Simulation summary

Sc6Bi2SbSe3 (space group C2/m); r2SCAN; G-modulus: 45.3 GPa; elastic modulus: 113 GPa; Poisson's coefficient ν: 0.25; mass per unit volume: 6.21 g/cm3; bulk modulus under hydrostatic loading: 74.1 GPa; universal elastic anisotropy (AU): 0.72
BaMg5Sb4 (space group #164); r2SCAN+rVV10; G-modulus: 20.4 GPa; elastic modulus: 53.1 GPa; Poisson's coefficient ν: 0.30; mass per unit volume: 4.27 g/cm3; bulk modulus under hydrostatic loading: 43.9 GPa; universal elastic anisotropy (AU): 0.47
Sc4Au3Zn (space group R-3m); r2SCAN; G-modulus: 41.8 GPa; elastic modulus: 111 GPa; Poisson's coefficient ν: 0.33; mass per unit volume: 9.03 g/cm3; bulk modulus under hydrostatic loading: 106 GPa; universal elastic anisotropy (AU): 0.60
Ag2Au5Zn (space group #139); r2SCAN; G-modulus: 24.7 GPa; elastic modulus: 70.0 GPa; Poisson's coefficient ν: 0.41; mass per unit volume: 15.4 g/cm3; bulk modulus under hydrostatic loading: 136 GPa; universal elastic anisotropy (AU): 0.75